Computed values

According to r2SCAN, wurtzite-structure Ga0.75Sc0.25N with 12.5% anion-site occupancy by oxygen and 4.17% charge-compensating metal-site vacancies (cell and ions relaxed to zero stress, single Ga34Sc12N42O6 SQS cell) (remark: not checked against measurements) has a longitudinal sound speed along c at open circuit of 7.11 km/s.
At the HSE06 (partly with r²SCAN force constants) + T-matrix and Boltzmann transport level, Mg_Al in AlN (aluminium nitride) (1E20 defects/cc, defect charge -1, free-carrier scattering off) (remark: the same calculation in r2SCAN missed its lab check on dopants that give free carriers; the defect's scattering is probably a little low) shows a lattice thermal conductivity at 300 K (perpendicular to c) of 283 W/(m K) and a lattice thermal conductivity at 300 K (along c) of 259 W/(m K).